At the r²SCAN shifted to the HSE06 gap level, CsYW2O8 (space group P-3m1) shows an onset of direct absorption at 1 per μm of 6.30 eV, a calculated onset above band gap of 0.11 eV, an onset of direct absorption at 10 per μm of 6.52 eV, a direct absorption at 589 nm of 0.00 per μm and an efficiency of an ideal solar cell 0.5 μm thick by direct absorption of 0.0 %.